compound  symmetry  functional  remark  energy of mixing ΔE_mix (reference states: La3ZnN and La3MnN, both in space group P4/mmm) [meV atom⁻¹]
La6MnZnN2  I4/mmm, tetragonal  DFT (PBEsol)  doubtful: the cell and its end members may not have kept one structure  5.535